Within LDA, Bi substituting for As (site 1 of 2) in Ca8As5Se (space group I-4) (1 in 10) is found to have an average DOS within approximately ±0.4 eV of the Fermi level of 0.424 states/eV per atom. Within r²SCAN+rVV10, an Al-on-W substitution (AlW) (10-fold site) in NbS3TeW (space group Pmm2) (1 in 4) is found to have an average DOS within approximately ±0.4 eV of the Fermi level of 0.377 states/eV per atom. Within HSE06, the Hg2MgSSe2(100) surface (space group Cmc21) (12.7 Å film) is found to have a ⟨dNN⟩ of 2.544 Å, a slab thickness d between the centres of the outermost atoms of 10.79 Å and a shortest interatomic distance of 2.462 Å. A Ga-on-In substitution (GaIn) in Ag2InMg2 (space group P4/mbm) (1 in 6) was studied in LDA (remark: doubtful), where its average DOS within approximately ±0.4 eV of the Fermi level equals 0.269 states/eV per atom.